HSE06 on r2SCAN geometries predicts that an O atom (bonded to 3 Ga; 3.28 Å from the defect) at interstitial H (charge -1; as a hydroxyl; nearest metals Zn at 2.5 Å, Ga at 2.5 Å, Ga at 2.5 Å, Ga at 2.6 Å and Ga at 2.8 Å) in amorphous Ga-Zn oxide (Ga:Zn = 5:1) (remark: such values missed their lab check; a learned potential made the glass; metals trap two of the electrons; includes a lasting rearrangement of the glass) has a quadrupole coupling C_Q of ¹⁷O of 4.63 MHz.